Simulation summary

Compound; Case; Theory; Remark; IR intensity per cell with the field normal to the surface [km/mol]
β-Si₃N₄(0001) with 6.0 NH₂/nm² and 6.0 NH/nm²; band of the symmetric N-H stretch of weakly hydrogen-bonded NH2 bonded to Si (4 modes per cell) at the reacting site before the step N-H* + Hf(MeCp)2Me(OMe) → N-Hf(MeCp)2(OMe)* + CH4, computational cell 1.5 nm² in area; r²SCAN+rVV10; not checked against measurements; 0.0